Calculated properties

Within r2SCAN+rVV10, ThNI (Pmmn) (no spin) is found to have a density ρ of 6.87 g/cc and a cohesive energy of the solid of 6.10 eV atom⁻¹.